Simulation summary

compound	symmetry	theory	result
CuMgPdF₆	#102	r2SCAN	effective mass of electrons in the (001) plane 3.2 m0
Ta₃Mn₃C	#109	r2SCAN	⟨q_Bader⟩(Ta) 1.01 e; ⟨q_Bader⟩(Mn) -0.30 e; ⟨q_Bader⟩(C) -2.11 e